With rev-vdW-DF2 with HSE06 band edges, we obtain for $\mathrm{B_{i}}$ in wurtzite aluminium nitride (using elemental reference phases for the atomic chemical potentials) (remark: a lower state may be missing; not checked against measurements) a formation energy with Fermi level in mid gap of 5.26 eV and a most stable charge with Fermi level in mid gap of 1 e. Calculations on TiF$_{4}$ + Si$_{2}$Cl$_{6}$ → Ti(SiCl$_{3}$)F$_{3}$ + SiCl$_{3}$F (silylation, gas phase) with r2SCAN-D4//ωB97X-D3(BJ) (remark: not checked against measurements; a far lower saddle may exist) yield an activation enthalpy at 298 K (from separated reactants, singlet path) of 183.1 kJ/mol. With ωB97M-V//ωB97X-D3(BJ), we obtain for gaseous ReH3⁻ (quartet, anion of: rhenium trihydride) (remark: the ion may have a lower form) an electronic energy of the sextet relative to the quartet of 0.26 eV. With PBEsol ΔSCF on r2SCAN+rVV10 geometries, we obtain for a Si atom (bonded to 2 F, and to 2 Si of the surface) of intact adsorbed SiF2 on bare (100)-oriented silicon surface with asymmetric dimers in a primitive (2×2) pattern (adsorption density 0.85 nm⁻²) (remark: its lab check passed, but had no case like this) a core-level Si 2p3/2 binding energy (from the vacuum level of the adsorbate-free surface, calibrated to one measured line) of 106.43 eV and a core-level Si 2p3/2 binding-energy shift (relative to the substrate's own line) of 2.09 eV. Calculations on the gas-phase reaction NbF4(OH) → NbF4 + OH with PBE0-D3(BJ) yield a Nb-O distance to the leaving ligand in the reactant of 1.862 Å, a total Wiberg-Mayer bond order to the leaving ligand of 1.06, a relaxed force constant of the bond that breaks of 388 N/m, a Bader charge on the leaving ligand in the reactant of -0.51 e and an electronic dissociation energy to unrelaxed fragments of 487 kJ/mol. Calculations on thermal TiSi$_{2}$ ALD (first pulse: Ti(C$_{6}$H$_{6}$)$_{2}$, second pulse: SiH$_{3}$Cl, substrate: Si-terminated TiSi$_{2}$(111), Strukturbericht C54) (doses: 10 Pa for 2 s then 100 Pa for 10 s, with 5 s purges) with a mean-field microkinetic model on optB88-vdW//rev-vdW-DF2 (worse than guessing on published processes) (remark: this model missed its lab check; the model has no sink for the precursor's carbon, so any that stays limits growth; saturation is unsure, as dense layers rebuild the surface; no growth of TiSi2, with solid SiC favoured; that may be false, as this functional puts deposition too far uphill) yield a net Si growth per cycle (200 °C) of 0.00 atoms/nm², a net Ti growth per cycle (200 °C) of 0.00 atoms/nm², a net Si growth per cycle (300 °C) of 0.00 atoms/nm², a net Ti growth per cycle (300 °C) of 0.00 atoms/nm², a net Si growth per cycle (400 °C) of 0.00 atoms/nm² and a net Ti growth per cycle (400 °C) of 0.00 atoms/nm². With ωB97M-V//PBE0-D3(BJ), we obtain for the gas-phase reaction AlH2(hmds) → AlH2 + hmds (hmds: bis(trimethylsilyl)amido) (remark: not checked against measurements) a bond dissociation enthalpy at 298 K of 475.4 kJ/mol, a Gibbs energy of reaction at 298 K and 1 bar of 419 kJ/mol, a Gibbs energy of reaction at 500 K and 1 bar of 381 kJ/mol and a Gibbs energy of reaction at 700 K and 1 bar of 344 kJ/mol. Calculations on oxygen vacancy with 2 incorporated hydrogen atoms near the interface of amorphous HfO$_{2}$ on amorphous InGaZn$_{4}$O$_{7}$ (depth in a-HfO$_{2}$ = 1.0 Å, relative to interface 1) with DFT-HSE06 (remark: one site in one model; the defect moves or rebonds away from this site; a lower structure may be missing; the passivant doesn't stay bonded at the defect; its depth differs with its charge; not checked against measurements) yield a binding energy (positive if bound) relative to 2 separate atoms of interstitial H 4.7 Å into the amorphous HfO2 (Fermi level at the VBM of amorphous InGaZn4O7) of -1.62 eV, a binding energy (positive if bound) relative to 2 separate atoms of interstitial H 4.7 Å into the amorphous HfO2 (Fermi level at mid-gap of amorphous InGaZn4O7) of -1.62 eV and a binding energy (positive if bound) relative to 2 separate atoms of interstitial H 4.7 Å into the amorphous HfO2 (Fermi level at the CBM of amorphous InGaZn4O7) of -1.62 eV. With DD-PBE0, we obtain for an O vacancy in amorphous In-Ga oxide (In:Ga = 1:5) (Fermi level at the conduction band minimum, against ½O2) (remark: a learned potential made the glass; not checked against measurements) a standard deviation over samples of the lowest formation energy plus long-range migration barrier (charge +2) of 0.19 eV. Calculations on Mo self-diffusion along the coincidence interface of Mo(110) with Ti-terminated TiN(111) (matched at 14:13 surface cells, rotated by 0.8°, TiN strained by 0.2% and -2.7%) with DFT-r2SCAN (remark: this method missed its lab check; an idealized interface) yield a formation energy of the Mo vacancy of 2.86 eV and a formation energy of the Mo self-interstitial of 4.85 eV. Calculations on the SnS-type GeSe monolayer (at -2% strain along the armchair axis with the other axis held, uniform polarization reversal at fixed lattice) with DFT-r2SCAN (remark: not checked against measurements; the gap closes away from the polar form, so it's sensitive to the k-mesh) yield a switching barrier of 431.01 meV per 4-atom cell. With LC-ωPBE-D3(BJ)/SMD//B3LYP-D4, we obtain for the aqueous cleavage of the Si-O bond of Si(OH)3-OPO(OH)2 (a cluster model of phosphosilicate glass) by F⁻ (associative pathway, 3 additional explicit waters, etchant concentration 1 mol/L) (remark: this method missed its lab check; the change with temperature is unreliable) a log10 of the Eyring rate per bond in s⁻¹ (80 °C, 1 mol/L of etchant) of 8.4. With HSE06 on r2SCAN geometries, we obtain for an O atom (bonded to 3 In and 1 Zn; 3.64 Å from the defect) at an O vacancy holding one H (charge -1; as H on metal; the missing O was bonded to 2 Ga and 1 Zn; nearest metals Zn at 1.5 Å, Ga at 1.7 Å, Ga at 2.1 Å, In at 3.3 Å and In at 3.8 Å) in underdense amorphous InGaZnO$_{4}$ of density 5.24 g/cm³ (remark: such values missed their lab check; a learned potential made the glass; metals trap two of the electrons, and in HSE06 such forms are almost never as stable as charge +1) a quadrupole coupling C_Q of ¹⁷O of 3.72 MHz. With DD-PBE0 on HSE06 geometries, we obtain for B on Ga's site next to interstitial N in wurtzite GaN [P63mc] (charge +2, spin 1/2, about Cs symmetry, nucleus: Ga with 4 N at 1.91 to 2.00 Å, 2.78 Å from the atom with the most spin, mean of 4 alike) (remark: the isotropic part lacks core polarization) an isotropic ⁶⁹Ga hyperfine coupling a of 95.1 MHz and an axial ⁶⁹Ga hyperfine coupling b (A∥ = a + 2b) of 12.4 MHz. With DFT-r2SCAN, we obtain for hydrogen interstitial (H_i) in a-In-Ga-Sn-O with In:Ga:Sn = 4:1:1 (charge +1 (hydroxyl), O–In bond lengths 2.21, 2.29 and 2.34 Å, H to next O 2.1 Å) (remark: a learned potential made the glass; this method's wavenumbers just missed their lab check) a harmonic O-H stretch wavenumber of 3516 cm-1, a O-H bond length of 0.979 Å and a Bader charge of H of 0.60 e. With HSE06 (partly with r2SCAN force constants) + T-matrix and Boltzmann transport, we obtain for a substitutional vanadium atom in diamond-cubic germanium (charge state -1, 2 unpaired electrons, free-carrier scattering neglected, defect concentration 1 × 10²⁰ cm⁻³) (remark: the same calculation in r2SCAN missed its lab check on dopants that give free carriers; leaves out scattering by the defect's spin or reorientation; from a small supercell, whose images affect the defect strongly) a lattice thermal conductivity at 200 K of 56.0 W/(m K), a lattice thermal conductivity at 400 K of 31.7 W/(m K) and a lattice thermal conductivity at 600 K of 22.3 W/(m K).